Simulation summary

When the neutral Asᵢ defect in tetragonal InAl₂NAs₂ (I-4m2) (30-atom supercell, elemental reference states) is calculated with TPSS (remark: doubtful: it includes the strain energy of another functional's geometry), the formation energy is 0.29 eV.

When the neutral Hᵢ defect in cubic Ti₃Zn₂N (P4₁32) (24-atom supercell, elemental reference states) is calculated with rev-vdW-DF2 (remark: doubtful: it includes the strain energy of another functional's geometry), the formation energy is -0.30 eV.

We ran r2SCAN on the neutral V_Cu defect in orthorhombic Ag₇Cu (Cmmm) (32-atom cell, Ag-rich growth conditions) and found that its formation energy is 0.80 eV.

When the neutral Ag_Zn defect (next to 4 Ag and 8 Zn) in tetragonal Ag₄Zn₃ (I4/mmm) (35-atom cell, Zn-rich growth conditions) is calculated with PBEsol (remark: doubtful), the formation energy is 0.04 eV.